Calculated properties

r²SCAN+rVV10 run on MFM capacitor of tetragonal (P4mm) PbTiO3 (001) with its Ru-terminated RuAl(001) top and bottom electrodes shorted, 16 cation planes thick, ending in TiO2 below and PbO above, CsCl-type RuAl strained to fit the film, abrupt single-domain model, polarized away from the top interface, planes counted from the interface that the polarization points away from (remark: not checked against measurements; the electrode is strained by up to 8.0%) finished: DOS at the Fermi level in cation layer 13 = 0.0036 per eV per cation, DOS at the Fermi level in cation layer 14 = 0.38 per eV per cation, DOS at the Fermi level in cation layer 15 = 0.021 per eV per cation, DOS at the Fermi level in cation layer 16 = 0.21 per eV per cation